Simulation summary

Q: What does DFT (PBEsol) give for Mg2CrN3 (C2/c)?
A: The electronic DOS in a window of about ±0.4 eV centered on the Fermi energy is 0.306 states/eV per atom, the spin polarization near EF is 92.00 % and the largest single-site spin moment (m_max) is 0.914 μ_B.